Compound & Space group & System & Functional & Remark & Result \\
\hline
MnCoZn2 & P4/mmm & - & DFT-PBEsol & - & lattice constant a 3.616 Å; cell length c 3.738 Å; ρ_calc 8.309 g/cc; mean nearest-neighbour distance 2.557 Å; average nearest-neighbor distance around Co (CN = 12) 2.586 Å \\
Mg2ZrTiO6 & R3 & 2 + 2 superlattice & DFT-r2SCAN & - & ρ_calc 4.354 g/cc; mean nearest-neighbour distance 1.968 Å; lattice constant a 5.175 Å; cell length c 28.00 Å; average nearest-neighbor distance around Ti (CN = 3) 1.886 Å; average nearest-neighbor distance around Zr (CN = 3) 2.012 Å \\
CoNi & P4/mmm & 3 + 3 superlattice & DFT (LDA) & - & V/N 10 Å³ per atom \\
Cu3Au-type Pd3Sn & - & - & PBEsol+DMFT & - & largest long-lived d-shell local moment in the paramagnetic state 0.007 μ_B; largest instantaneous d-shell moment m_inst 0.673 μ_B; m*/m_band 1.026 \\
MoWBC2 & Pmm2 & 2 + 2 superlattice & DFT-PBEsol & - & heat of formation 0.3 eV per atom \\
Ca4Pt4AlCd & Pmmn & 2 + 2 superlattice & PET-OMAD-S (machine-learned potential) & - & bulk modulus B 81 GPa \\
GeInBiSe & P3m1 & - & DFT (LDA) & doubtful: it includes the strain energy of another functional's geometry & heat of formation -0.2 eV per atom \\
Sr2LiCuP2 & Pmm2 & 1 + 1 superlattice & PET-OMat-S (machine-learned potential) & - & V/N 22 Å³ per atom \\